Computed values

When Nb2W2VC5 (P3m1) is calculated with PET-OMat-S (machine-learned potential), the formation enthalpy is -0.17 eV per atom.

When Tl4CuAg3S4 (I-42m) is calculated with SCAN+rVV10 (remark: doubtful: it includes the strain energy of another functional's geometry), the formation enthalpy is -0.26 eV per atom.

When Zr4Sn2CN (P-3m1) is calculated with OFR2, the formation enthalpy is -1.09 eV per atom.

We ran MACE-MPA-0 (machine-learned potential) on Ga5In3N6As2 (P3m1) and found that its formation enthalpy is -0.11 eV per atom.

When Pt3Si (Pm-3m) is calculated with SCAN, the formation enthalpy is -0.40 eV per atom. As measured, Pt3Si (phase not stated) has a formation enthalpy of -211 kJ/mol (298 K).

When CaZn2Ge2 (C2/m) is calculated with r²SCAN, the formation enthalpy is -0.38 eV per atom.

When BeHgCdO3 (Imm2) is calculated with HSE, the formation enthalpy is -1.12 eV per atom.

When TiNi6In (P4/mmm) is calculated with PET-OMat-S (machine-learned potential), the formation enthalpy is -0.28 eV per atom.

When HfZr2Au (P4/mmm) is calculated with RPA@r2SCAN, the formation enthalpy is -0.32 eV per atom.

We ran rMS-RPBEl on Pb3Zn2S5 (R-3m) (remark: doubtful: it includes the strain energy of another functional's geometry) and found that its formation enthalpy is -0.33 eV per atom.

When CaAgSeCl (R-3m) is calculated with r2SCAN+D4 (remark: doubtful: it includes the strain energy of another functional's geometry), the formation enthalpy is -1.64 eV per atom.

We ran GGA-PBEsol on Li5Br4F (R-3m) and found that its formation enthalpy is -1.83 eV per atom.